Task: estimate the r²SCAN result for the (11-20) surface of IrCo2AgAl4 in R-3m (4.2 Å film).
Answer: theoretical band gap 0.00 eV

Q: What does GGA-PBEsol give for the (10-11) surface of Mg4Zn3 in P63/m (7.7 Å film)?
A: The theoretical band gap is 0.00 eV.

Task: estimate the HSE result for orthorhombic Au$_{5}$Pd$_{6}$Fe in Cmmm.
Answer: theoretical band gap 0.00 eV

Task: estimate the HSE result for monoclinic Mo$_{4}$Zr$_{4}$SiGe$_{3}$ in Pm.
Answer: theoretical band gap 0.00 eV

Task: estimate the GGA-PBEsol result for the hexagonal Ga$_{3}$PtMg$_{3}$Ge$_{2}$(10-10) surface in P-62m (17.5 Å film).
Answer: theoretical band gap 0.00 eV

Q: What does HSE give for the rhombohedral VWZr$_{2}$C$_{4}$(11-20) surface in R3m (7.9 Å film)?
A: The theoretical band gap is 0.00 eV.

Q: What does HSE give for monoclinic CoZr$_{2}$Ge$_{2}$ in C2/m?
A: The theoretical band gap is 0.00 eV.

Task: estimate the HSE result for the trigonal Ac$_{2}$S$_{2}$Te(11-20) surface in P-3m1 (4.8 Å film).
Answer: theoretical band gap 2.85 eV

Task: estimate the HSE result for the trigonal Cu$_{2}$Ni$_{3}$Co(11-20) surface in P3m1 (7.4 Å film).
Answer: theoretical band gap 0.00 eV

Task: estimate the HSE06+D3(BJ) result for a two-dimensional crystal of rhombohedral In$_{2}$ScSe$_{4}$ in R-3m (1 layer).
Answer: theoretical band gap 0.00 eV

Q: What does WC give for CsCl-type LuCd in Pm-3m?
A: The theoretical band gap is 0.00 eV.

Q: What does HSEsol give for the rhombohedral Cr$_{6}$Ta$_{7}$(10-11) surface in R-3m (8.4 Å film)?
A: The theoretical band gap is 0.00 eV.